Computed values

* amorphous InGaZnO₄ quenched at 270 K/ps, O atom (neighbours Ga at 1.84 Å (which has 4 O), Zn at 1.94 Å (4 O), Zn at 1.97 Å (4 O), In at 2.52 Å (6 O)), melt-quench model no. 5, without defects: HSE06 ΔSCF on r2SCAN geometries (remark: not checked against measurements; a learned potential made the glass) O 1s core-level binding energy shift relative to the O average in the defect-free film 0.46 eV